First-principles data

PBEsol ΔSCF on r2SCAN+rVV10 geometries predicts that a C atom (bonded to 3 H and N; one of 3 alike) of intact adsorbed NMe3 on bare Co(0001) (coverage 1.19 per nm²) (remark: not checked against measurements) has a core-level C 1s binding-energy shift (relative to C bonded to 3 H and N in gaseous NMe3, after adding the adsorbate-free surface's work function) of -0.68 eV.
PBEsol ΔSCF on r2SCAN+rVV10 geometries predicts that an O atom (bonded to S, and to Ti of the surface) of intact adsorbed SO2 on bare C54-TiSi2(001) (coverage 0.64 per nm²) (remark: not checked against measurements; the thin slab distorts; the surface is metastable, as it has a lower form; at best metastable, as a reacted form is lower) has an O 1s BE shift (after adding the work function of the surface without adsorbates, reference: O attached to S in SO2 vapor) of -4.45 eV.
DFT (LDA) predicts that a SrTiO3–SrHfO3 perovskite superlattice with (110) orientation (3 and 1 cation planes in turn, stress-free, space group P21, pseudocubic axes a ≤ b) (remark: the same calculation in PBEsol on the r2SCAN+rVV10 structure missed its lab check) has an ε_∞,aa of 5.68, a high-frequency dielectric constant along b of 5.74 and a c-axis electronic dielectric constant of 5.46.
scalar-relativistic r2SCAN predicts that an isolated pair of neutral Os and Tl atoms (lowest electronic state found, spin-unrestricted) has an expectation value of the total spin-squared operator S² at r = 0.45 Å of 1.77, an expectation value of the total spin-squared operator S² at r = 0.5 Å of 0.75, an expectation value of the total spin-squared operator S² at r = 0.6 Å of 0.75, an expectation value of the total spin-squared operator S² at r = 0.7 Å of 0.76, an expectation value of the total spin-squared operator S² at r = 0.8 Å of 0.76 and an expectation value of the total spin-squared operator S² at r = 0.9 Å of 0.76.
LAK on r2SCAN geometries gives an O atom (bonded to 1 Ga and 3 Zn; 2.85 Å from the defect) at an O vacancy holding one H (charge +1; as H on metal; the missing O was bonded to 1 Ga and 3 Zn; nearest metals Ga at 1.8 Å, Zn at 2.0 Å, Zn at 2.3 Å, Zn at 3.1 Å and Ga at 3.4 Å) in amorphous Ga-Zn oxide (Ga:Zn = 1:2) (remark: such values missed their lab check; a learned potential made the glass; includes a lasting rearrangement of the glass; the sign means little, as η is near 1) an electric quadrupole coupling constant C_Q of the O-17 nucleus of -2.89 MHz.
rev-vdW-DF2 predicts that the band of the antisymmetric N-C stretch of CH3 bonded to N (mixed with the rock of CH3 bonded to N; the higher in wavenumber of 2 such; 2 modes per cell) at the reacting site after the step O-Mo(NMe2)3* → O-MoH(NMe2)2* + MeN=CH2 (earlier: Mo(NMe2)4 binds at O-H and loses NMe2 as HNMe2) on α-cristobalite SiO2(101) slab bearing 4.9 single silanols (≡Si-OH) per square nanometer of surface (1.6 nm² cell) (remark: not checked against measurements; the product may have lower forms) has an integrated IR absorption intensity per cell, polarised along the surface normal of 16 km/mol.
r2SCAN ΔSCF on r2SCAN+rVV10 geometries predicts that a C atom (bonded to H, N and 2 C; one of 2 alike) of intact adsorbed SiH3(NiPr2) on pristine GaN(10-10) (coverage 1.01 per nm²) (remark: its lab check passed, but had no case like this; at best metastable, as a reacted form is lower) has a BE(C 1s) relative to E_vac of the surface prior to adsorption (single-line experimental calibration) of 291.34 eV.
RPBE on rescaled rev-vdW-DF2 geometries predicts that subsurface H interstitial at the Al-terminated NiAl(100) surface (1.5 H atoms/nm², most stable site up to 2.15 Å deep) (remark: the same calculation in rev-vdW-DF2 missed its lab check on pure metals) has an energy relative to adsorbed H of 1.33 eV.
r2SCAN molecular dynamics predicts that a recoiling P atom in GaP (F-43m) (bonded to 4 Ga, 144-atom cell at 0 K, kicked along [0.32 -0.48 1], 26° from pointing at a bonded neighbour, on a line that passes 1.0 Å from the Ga atom 2.1 Å ahead) (remark: may be off, as a trajectory didn't conserve energy well) has a max. PKA displacement (E_PKA = 39.1 eV) of 8.05 angstrom.
r2SCAN+rVV10 on r2SCAN geometries predicts that the recoil ejection of O from the surface of fluorinated C-type In2O3(111) with 3.4 bridging F per nm² (kick 50° from the outward normal at a random open azimuth to the O atom, which has 3 O-In bonds to the surface and lies 0.63 Å below the highest atom, 1.78 nm² cell at 0 K) (remark: not checked against measurements) has an unrelaxed removal energy of neutral O (all atoms fixed) of 6.33 eV.
DFT-r2SCAN gives a free-standing 0.92 nm thick (100) film of Mo3Si (Pm-3n) (7 atomic layers, both faces Mo/Si-terminated, 300 K, current along the less conductive in-plane <100> axis, by projection on atomic spheres) a fraction of the ballistic conductance carried by layer 1 from the top (Mo/Si) of 17.8 %, a ballistic conductance projected onto layer 2 from the top (Mo), normalised to the total of 8.8 %, a fraction of the ballistic conductance carried by layer 3 from the top (Mo/Si) of 10.9 %, a ballistic conductance projected onto layer 4 from the top (Mo), normalised to the total of 7.3 %, a fraction of the ballistic conductance carried by layer 5 from the top (Mo/Si) of 19.4 % and a ballistic conductance projected onto layer 6 from the top (Mo), normalised to the total of 13.4 %.
r2SCAN-D4//ωB97X-D3(BJ) predicts that the gas-phase protolysis TaH3Cp2 + HCl → TaH2Cp2Cl + H2 (remark: the same calculation in ωB97M-V missed its lab check on transition metals' reaction enthalpies) has a reaction enthalpy ΔH_r (298 K) of -77.3 kJ mol⁻¹.